monoclinic Mn<sub>3</sub>NaO<sub>6</sub> [C2/m, No. 12], (010) facet, 12.6 Å film
functional: HSE06 hybrid DFT
largest spin moment on one atom: 3.359 μB

hexagonal CsRbSe<sub>4</sub>Y<sub>2</sub> [P-6m2, No. 187], (11-20) facet, 10.4 Å film
functional: HSE06 hybrid DFT
surface energy: 0.51 J/m2

hexagonal Mn<sub>2</sub>Te<sub>3</sub> [P6<sub>3</sub>/mcm, No. 193]
functional: r2SCAN meta-GGA
density of states within about 0.2 eV of the Fermi level: 0.466 states/eV per atom
spin polarisation near the Fermi level: 48.59 %
largest spin moment on one atom: 3.618 μB

tetragonal AlCuV [P4/nmm, No. 129], (100) facet, 7.6 Å film
functional: r2SCAN meta-GGA
computed band gap: 0.00 eV

monoclinic Li<sub>8</sub>Pb<sub>3</sub> [C2/m, No. 12]
functional: r2SCAN+rVV10+SOC
density of states within about 0.4 eV of the Fermi level: 0.202 states/eV per atom

tetragonal HfZn<sub>3</sub>Zr<sub>12</sub> [P4/mmm, No. 123], C<sub>i</sub> (q = 0) center, 32-atom cell
functional: HISS
density of states within about 0.4 eV of the Fermi level: 0.714 states/eV per atom

rhombohedral O<sub>3</sub>SbSc [R3m, No. 160]
functional: DFT (PBEsol)
shear modulus (Hill average): 34.25 GPa
Young's modulus (Hill average): 90.79 GPa
elastic constant C11: 179.9 GPa
elastic constant C12: 94.89 GPa
elastic constant C13: 44.10 GPa
elastic constant C33: 104.6 GPa

orthorhombic Au<sub>3</sub>In<sub>5</sub>Sb [Imm2, No. 44]
functional: DFT-LDA
density of states within about 0.2 eV of the Fermi level: 0.328 states/eV per atom